In3GaTeSe3 [P3m1, No. 156], (0001)-plane biaxial strain: +2.4% by PBE+D3(BJ) => E(ε) − E(0) 7.146 meV per atom, average in-plane stress (σxx + σyy)/2 (tensile > 0) 1.580 GPa
AsCl3 (arsenic(III) chloride) [P2_12_12_1, No. 19], -1% axial strain in the [001] direction by rev-vdW-DF2 => E(ε) − E(0) 0.161 meV per atom, applied uniaxial stress (σ > 0 for tension) -0.164 GPa
epsilon-indium monoselenide, (0001)-plane biaxial strain: +1.5% by LDA => E(ε) − E(0) 2.753 meV per atom, average in-plane stress (σxx + σyy)/2 (tensile > 0) 1.028 GPa
SnSi3C4 [P3m1, No. 156], (0001)-plane biaxial strain: -1.5% by LAK => E(ε) − E(0) 8.768 meV per atom, average in-plane stress (σxx + σyy)/2 (tensile > 0) -7.936 GPa
In2GaAlN4 [Cm, No. 8], (001)-plane biaxial strain: +1% by GFN1-xTB (tight binding) => E(ε) − E(0) 1.293 meV per atom, average in-plane stress (σxx + σyy)/2 (tensile > 0) 1.276 GPa
Hf2ZrNbO8 [Pmm2], -1.5% biaxial strain in the (001) plane by SevenNet-l3i5 (machine-learned potential) => E(ε) − E(0) 8.506 meV per atom, average in-plane stress (σxx + σyy)/2 (tensile > 0) -8.020 GPa
Cd5Zn3SSe7 [R3m, No. 160], -3.6% (0001) biaxial strain, out-of-plane dimension fixed by PET-OMat-S (machine-learned potential) => E(ε) − E(0) 25.81 meV per atom, average in-plane stress (σxx + σyy)/2 (tensile > 0) -4.588 GPa
CsAuBr2Cl [Cm], +2.25% shear strain between [100] and [010] by PBEsol => E(ε) − E(0) 0.241 meV per atom, stress in shear 0.110 GPa
CaZrO3 [P3m1], +2% biaxial strain in the (0001) plane, other dimensions held by SevenNet-l3i5+D3(BJ) (machine-learned potential) => E(ε) − E(0) 11.81 meV per atom, average in-plane stress (σxx + σyy)/2 (tensile > 0) 7.088 GPa
C14 ScOs2, +1% axial strain in the [1-100] direction by PBE (remark: doubtful: the k-mesh, or the interpolation on it, may be too coarse) => E(ε) − E(0) 1.073 meV per atom, applied uniaxial stress (σ > 0 for tension) 1.698 GPa
cubic tungsten(VI) oxide, +1.6% (111) biaxial strain, out-of-plane dimension fixed by PET-OMAD-S (machine-learned potential) => E(ε) − E(0) 10.94 meV per atom, average in-plane stress (σxx + σyy)/2 (tensile > 0) 7.666 GPa
In3GaSe2S2 [P3m1, No. 156], (0001)-plane biaxial strain: -4.5% by PBE+D3(BJ) => E(ε) − E(0) 34.31 meV per atom, average in-plane stress (σxx + σyy)/2 (tensile > 0) -4.884 GPa